Calculated properties

Formula, Symmetry, System, Method, Remark, Result
HgCdSeS, R3m, (11-20) surface, RPBE, relaxed again to a volume 12% larger than its try's, hydrogen adsorption energy calculated with the RPBE functional 0.52 eV
Rh2CdGe, Fm-3m, "(110) surface, slab: large", RPBE, -, hydrogen adsorption energy calculated with the RPBE functional -0.316 eV
Fe13 Si3 (110), Pm3̄m, -, RPBE, -, hydrogen adsorption energy calculated with the RPBE functional -0.723 eV; energy of adsorption of CO (GGA-RPBE) -1.85 eV; ΔE(*H) − ΔE(*CO) (GGA-RPBE) 1.13 eV
Ag3 Ge1 Te4 (100), Pm3̄m, -, RPBE, -, hydrogen adsorption energy calculated with the RPBE functional 0.24 eV